First-principles data

[r2SCAN] CuAu-I ordered GaInAs₂, Zn_Ga–Si_Ga, In and Ga in alternate (001) planes (the real alloy is mostly random), charge 0, atom: As with 1 Si at 2.37 Å, 1 Zn at 2.53 Å and 2 In at 2.64 Å, 2.4 Å from the defect: ground-state Bader charge of As = -0.79 e, Bader charge difference Δq of As (defective minus pristine crystal) = -0.10 e
[r2SCAN] zinc blende gallium monoarsenide, Se_As defect, charge +1, atom: As with 4 Ga at 2.43 to 2.47 Å, 4.0 Å from the defect: ground-state Bader charge of As = -0.66 e, Bader charge difference Δq of As (defective minus pristine crystal) = 0.01 e